With r2SCAN+rVV10, we obtain for a free-standing (010) slab of polar orthorhombic (Pca21) HfO2 with 6 cation layers (polar axis along c, 2 NH3 adsorbed on each surface per 26 Å² cell) (remark: not checked against measurements) a surface stress f along the 5.04 Å cell axis (f > 0 for tension) of -1.82 N/m and a surface stress ⊥ 5.04 Å cell edge (+ tensile, − compressive) of -0.41 N/m.